Formula  Symmetry  System  Functional  Remark  Result
the gas-phase oxidative addition WCp2 + GeH4 → WH(GeH3)Cp2  -  -  r²SCAN-D4//ωB97X-D3(BJ)  the same calculation in ωB97M-V missed its lab check on transition metals' reaction enthalpies; strong spin-orbit coupling is left out  ΔrH(298 K) -191.1 kJ mol⁻¹
layer-ordered wurtzite AlN with all dopants in every second basal plane (Mg on 25% and Zr on 25% of all cation sites)  -  no applied stress or strain, Al24Mg12Zr12N48 cell, mono-domain  GGA-PBEsol  not checked against measurements  e33 2.22 C/m²; e31 -0.55 C/m²; e15 -0.42 C/m²; effective thin-film piezoelectric coefficient e31,f -2.00 C/m²
amorphous Al2O3 with 7.2 OH groups/nm²  -  N atom (bonded to 2 C and Zr, and to Al of the surface) of intact adsorbed Zr(NEtMe)4, areal coverage of 0.45 per square nanometer  r²SCAN on r²SCAN+rVV10 geometries  one small patch, and a learned potential made the glass; the surface is metastable, as it has a lower form; at best metastable, as a reacted form is lower; a bond of the surface opens  Bader charge on N in the ground state -1.41 e; N Bader charge (core-hole state, incl. hole charge) -1.27 e; change in adsorbate Bader electron population from the ground state to the core-hole state (overestimates electron transfer) 0.13
cubic STO  Pm-3m, cubic  tungsten at an interstitial site (W(i))  r²SCAN  -  Bader charge of the W atom in charge state +3 2.11 e
interstitial O atom near the interface of HfO2 with GaN(0001)  -  5.4 Å into the GaN from interface 2, the N face, (000-1), of GaN against HfO2, bonded to 4 Ga at charge +2, bonded to 2 Ga + 1 N at charge 0  HSE06  one site in one model; the defect moves or rebonds away from this site  net spin moment, q = +2 2 Bohr magnetons; nearest-neighbour distance of the O atom (O–Ga), q = +2 1.951 angstrom; IAO-based partial atomic charge on O at total charge +2 -0.70 e; Hirshfeld spin population of the most spin-polarized atom, N, charge state +2 0.73 Bohr magnetons
Rh(Me-amd)(CO)2 adsorbed on Rh(111) precovered with 11.4 Al per nm²  -  1.57 nm² cell, Me-amd: N,N'-dimethylacetamidinate  optB88-vdW//rev-vdW-DF2  the same calculation in rev-vdW-DF2 missed its lab check on clean surfaces; the surface itself rearranges; the layer rearranges into a higher form than its reference, and a lower one may exist; an adsorbed state may be short-lived; it may split as it lands; a ligand is bound by another atom than usual; the layer has a lower arrangement that the search missed; the search may have missed a lower arrangement of the layer; it binds differently on the clean surface  adsorption energy relative to that on the clean surface (positive = destabilized) -0.24 eV
gaseous SnMe3(vinyl)  -  name: trimethyl(vinyl)tin  G0W0@ωB97X-D3(BJ)//ωB97X-D3(BJ)  not checked against measurements  EB of occupied level 8 (numbered from the HOMO, degenerate levels grouped) 15.8 eV; EB of occupied level 9 (numbered from the HOMO, degenerate levels grouped) 18.7 eV; EB of occupied level 10 (numbered from the HOMO, degenerate levels grouped) 21.8 eV; EB of occupied level 11 (numbered from the HOMO, degenerate levels grouped) 22.3 eV; EB of occupied level 12 (numbered from the HOMO, degenerate levels grouped) 23.8 eV
Si3N4 (amorphous, surface F: 4.3 nm⁻², surface NH: 4.3 nm⁻²)  -  etch step (*N)3SiF + CH3F(g) → (*N)2SiF2 + *N(CH3) (CH3F breaking the Si-N back bond), fourfold-coordinated Si, initially 1.58 Å from F and 1.73/1.77/1.80 Å from its N neighbors, 1.80 Å bond dissociates, 1.16 nm² simulation cell  RPBE//r²SCAN+rVV10  not checked against measurements; its edge-sharing tetrahedra may be unusually reactive; one patch of a glass that a learned potential made; one site of one small amorphous model; the surface is metastable, as it has a lower form  reaction energy from separated reactants to product -0.21 eV
N2H4(ads) → NH2NH(ads) + H(ads) on Mo(321) at a CO precoverage of 9.0 nm⁻²  -  1.11 nm² surface supercell  rev-vdW-DF2  this method missed its lab check on clean surfaces' barriers; the layer has a lower arrangement that the search missed; counts from the reactant's rearranged layer; the search may have missed a lower arrangement of the layer  difference in gas-referenced transition-state energy between the covered and clean surfaces (covered − clean) 0.12 eV
t-Hf0.5Zr0.5O2:Ga (P42/nmc) with 12.5% Ga on the cation sublattice and 3.12% charge-compensating V_O on the O sublattice  -  epitaxially strained to the (111) plane of the polar phase at -2% biaxial strain, in its own lowest-energy orientation, single Hf14Zr14Ga4O62 SQS  HSE06 on r²SCAN+rVV10 geometries  the same calculation in r2SCAN+rVV10 missed its lab check; the monoclinic phase is strongly distorted; the tetragonal cell is distorted, and is tetragonal only on average  energy difference ΔE w.r.t. the monoclinic (m) film -9.6 meV per formula unit
amorphous oxide with a metal composition of In:Ga:Zn = 2:3:1  -  O atom (neighbours Zn at 1.85 Å (which has 3 O), In at 2.06 Å (4 O), In at 2.10 Å (6 O); 3.24 Å from the defect) at an O vacancy with one H 6.0 Å away (charge 0; as H on metal; the missing O was bonded to 1 In and 2 Ga; the metals nearest to the vacant site are In at 2.0 Å, Zn at 2.2 Å, Ga at 2.5 Å, Ga at 3.0 Å and In at 3.1 Å)  LAK on r²SCAN geometries  not checked against measurements; a learned potential made the glass; this form is never the stable one in HSE06  Fermi contact coupling A_iso of ¹⁷O -63.0 MHz; ¹⁷O HFC tensor principal value of least magnitude -53.2 MHz; principal ¹⁷O hyperfine coupling constant of intermediate magnitude -53.4 MHz; principal ¹⁷O HFCC (largest in magnitude) -82.3 MHz
the reactant complex of the gas-phase insertion Ta(CH3)3Cl2 + SiCl2 → Ta(SiCl2CH3)(CH3)2Cl2  -  singlet  ωB97X-D3(BJ)  -  S − S(separated reactants) at 298 K and 1 bar -170.8 J/(mol K); r(Ta–Cl) for the extra bond linking the two reactants 2.86 angstrom; Ta–Cl Mayer BO (additional inter-reactant bond) 0.29; r(Cl–Si) for the extra bond linking the two reactants 2.44 angstrom; Cl–Si Mayer BO (additional inter-reactant bond) 0.52; net Hirshfeld charge on the first reactant moiety 0.08 e
Hf0.5Zr0.5O2:(Sr,Ta) in the polar Pca2₁ phase, on 6.25% and 12.5% of cation sites respectively  -  relaxed lattice parameters and positions (zero stress), one Hf13Zr13Ta4Sr2O64 SQS, no configurational averaging  GGA-PBEsol  not checked against measurements  average ion-clamped dielectric constant ε∞ 5.36
C_O with added H near the a-HfO2/a-InGaZnO4 interface  -  in the amorphous InGaZnO4, 3.1 Å away from interface 1  HSE06  one site in one model; one charge is only metastable; the glass itself may hold the carrier; includes a wider rearrangement of the stack; its depth differs with its charge; this method missed its lab check  +2/+1 CTL referenced to the VBM of amorphous InGaZnO4 2.72 eV
ordered AlSb0.75As0.25  P-43m, cubic  silicon atom occupying an arsenic lattice site (Si(As)), ordered alloy  HSE06 + a hydrogenic model with r²SCAN's band mass  spin-orbit coupling matters here, and is left out; not checked against measurements  transition level ε(1−/0) measured from the VBM 0.06 eV; transition level ε(1−/0) measured down from the CBM 1.37 eV
AlN(0001), with three F for every four top Al atoms  -  surface Al atom (bonded to 3 N and F; 1.8 Å below the adsorbate-free surface's top heavy atom) beside intact adsorbed HNMe2, coverage 1.00 per nm²  PBEsol ΔSCF on r²SCAN+rVV10 geometries  its lab check passed, but had no case like this; the slab has an unscreened polarization field; the slab's own field lowers the top's lines by roughly 0.55 eV against the substrate's; its calibration, in a metal, may not carry over; a bond of the surface opens  EB(Al 2p3/2) (adsorbate-free surface E_vac = 0, calibrated to one experimental line) 80.65 eV
4H-silicon carbide  P6_3mc, hexagonal  sulfur–nitrogen defect pair (S(C)–N(i)), hexagonal C site, spin moment 0 μB in charge state +1 and 1 μB in charge state 0, metastable in charge state 0  DD-r²SCAN + one-dimensional multiphonon theory with HSE06 coupling  one charge is never the lowest (negative U); from an extrapolated curve; near or past the s-wave limit, so it only shows fast capture; such values missed their lab check badly, and real capture can be far faster  electron capture cross-section σn at 300 K via direct multiphonon emission, defect charge q = +1 before capture 7.2e-13 cm²
N dangling bond (backed by two Si) with S in place of the N near the interface of nitrided SiO2 on Si(110)  -  distance from interface 2 into the Si: 0.2 Å  HSE06  one site in one model; shallow levels aren't counted  thermodynamically stable charge state across the entire band gap of Si 0.00 e
amorphous oxide with a metal composition of In:Ga:Zn = 3:2:1  -  In atom (neighbours O at 2.07, 2.12, 2.23, 2.39 and 2.39 Å; H at 1.77 Å; nearest metal In at 3.12 Å; 1.77 Å from the defect) at an O vacancy holding two H (charge 0; as two H on metals; the missing O was bonded to 3 In and 1 Ga; nearest metals In at 2.1 Å, Ga at 2.2 Å, In at 2.4 Å, In at 2.4 Å and Ga at 3.7 Å)  HSE06 ΔSCF on r²SCAN geometries  not checked against measurements; a learned potential made the glass  In 3d binding energy relative to the average for indium in the defect-free film -0.21 eV
BN  F-43m  interstitial Ni, in the lowest form on its migration path  GGA-PBEsol  a rival form or path lies close; not checked against measurements  triply degenerate eigenvalue of the elastic dipole tensor (q = +2, EF = Ev, > 0 for dilatation of the crystal) 34.2 eV
bare Ru(0001)  -  band of the Al-C stretch of CH3 bonded to Al (one mode per cell) at the reacting site after the step AlMe2(OiPr) → AlMe(OiPr)* + Me*, 1.0 nm² cell  GGA-PBEsol  such values missed their lab check in r2SCAN+rVV10; the product may have lower forms  harmonic wavenumber 631 1/cm
pristine RuO2(110)  -  ordered monolayer of the thiol C8H18S (R-SH → RS* + H*, R = octyl, H* on a surface anion)  rev-vdW-DF2  not checked against measurements; r2SCAN+rVV10's magnetism here may be an artefact; a small difference, which magnifies errors; at one density or more, a packing that reacted further is lower, so the layer may not last; at one density or more, without spin, though the layer may be magnetic  grafting energy per additional molecule between grafting densities of 3.40 and 5.10 nm⁻² (negative = favourable) -1.9 eV
RuSi (ruthenium monosilicide)  Pm-3m, cubic  In(i) diffusion  PBEsol on r²SCAN geometries  not checked against measurements  migration barrier in all three dimensions 3.13 eV; highest saddle-point energy along the In diffusion path relative to bulk In 11.23 eV
neutral In–As bond hydrolysis in In(OH)2(H2O)–AsH2 (InAs cluster model) in water  -  hydrolysis pathway, in pure water, 2 extra water molecules treated explicitly  r²SCAN-D4/SMD//B3LYP-D4  this method missed its lab check; the change with temperature is unreliable; the metal has fewer neighbors than in many solids, so may react far more easily than its film; the metal may hold too few waters; ωB97M-V's barriers on metals are below measured ones  log10 of the pseudo-first-order Eyring rate constant per bond in s⁻¹ at 80 °C in pure water -1.1; log10 of the pseudo-first-order Eyring rate constant per bond in s⁻¹ at 160 °C in pure water 0.3